Computed values

When Os incorporated on the Si sublattice in beta-silicon nitride (charge +1, spin 1/2, about Cs symmetry, nucleus: Si with 4 N at 1.73 to 1.75 Å, 3.26 Å from the atom with the most spin, mean of 2 alike) is calculated with PBEsol on HSE06 geometries, the Voronoi spin population of the atom is 0.009 electrons.

We ran r²SCAN on a Zn atom (with a share of the trapped electrons; neighbours O at 1.98 and 2.19 Å; H at 1.70 Å; nearest metal Ga at 2.51 Å; 1.42 Å from the defect) at an O vacancy with one H 2.1 Å away (charge -1; as H on metal; the missing O was bonded to 1 Ga and 2 Zn; the metals nearest to the vacant site are Zn at 1.4 Å, Ga at 1.6 Å, Zn at 2.8 Å, Zn at 3.4 Å and Zn at 3.6 Å) in a-InGaZnO4 (remark: such values missed their lab check; a learned potential made the glass; metals trap two of the electrons, and in HSE06 such forms are almost never as stable as charge +1; the sign means little, as η is near 1) and found that its C_Q(⁶⁷Zn) is 21.5 MHz and its EFG asymmetry parameter η is 0.98.

We ran LAK on r2SCAN geometries on 4H-SiC (P63mc) doped with magnesium to 3.0×10²¹ cm⁻³ (6.25% of the carbon sites) (periodic array of neutral dopants, site beside 4 Si (quasi-cubic), at the undoped r2SCAN lattice, site symmetry 1, no spin-orbit coupling) (remark: not checked against measurements; the structure may be peculiar to so small a cell; another form is close in energy, and other methods may prefer it) and found that its theoretical HOMO–LUMO gap of the doped supercell over the sampled k-points is 0.451 eV.

When an ordered monolayer of the carboxylic acid C7H5F9O2 (R-COOH → RCOO* + ½ H2, R = 1H,1H,2H,2H-perfluorohexyl) on clean TiN(100) (packing density 2.8 molecules/nm², 1 per supercell) is calculated with rev-vdW-DF2 (remark: this kind of calculation missed its lab check; such tilts were far too large), the angle between the chain axis and the surface normal is 54 deg.